First-principles data

Calculations on Lu2ScAlO6 (C2/m) with vdW-DF2 yield a theoretical largest gap near EF of 3.982 eV and a theoretical energy gap between occupied and unoccupied states of 3.982 eV.

With LC-ωPBE, we obtain for Cu substituting for Ag (site 2 of 2) in Sc3PdAg3O8 (C2/m) (1 in 6) a theoretical largest gap near EF of 7.265 eV and a theoretical energy gap between occupied and unoccupied states of 7.265 eV.